Calculated properties

| compound | space group | functional | bulk modulus [GPa] |
|---|---|---|---|
| Pt2MnIn | I4/mmm | r2SCAN | 172 |